Calculated properties

Within DFT-PBEsol, monoclinic Ga4NbPd4Zr3 (#8) is found to have a bulk elastic modulus of 152 GPa.

tetragonal BaBiFMg (#129) (+2% biaxial (001) strain at constant perpendicular cell length) was studied in r2SCAN+D3(BJ), where its lowest Γ-point phonon frequency excluding acoustic modes (imaginary reported as negative) equals 53.79 cm^-1, its direction-averaged optical dielectric constant equals 7.223 and its mean long-wavelength refractive index equals 2.688.

Within r2SCAN+D3(BJ), tetragonal BiBrCa4STe (#119) is found to have an εs of 17.2.

AgPb2Br5 (C2/c) (at 1 GPa) was studied in hybrid DFT (HSE06), where its calculated Eg equals 3.02 eV.

triclinic Ag2AlInS3Se (#1) was studied in DFT (LDA) (remark: doubtful: it includes the strain energy of another functional's geometry), where its ΔHf equals -0.59 eV atom⁻¹.

Within DFT (r2SCAN), trigonal GePb2 (#156) is found to have a lowest Γ-point phonon frequency excluding acoustic modes (imaginary reported as negative) of 14.14 cm^-1.

Al2Se2ClBr (Cm) (on the lattice of Al2Te2ClBr) was studied in r2SCAN+D3(BJ), where its lowest Γ-point phonon frequency excluding acoustic modes (imaginary reported as negative) equals 44.05 cm^-1.

cubic Mn2SiV (#225) (external pressure of 7.5 GPa) was studied in hybrid DFT (HSE06), where its calculated Eg equals 0.00 eV.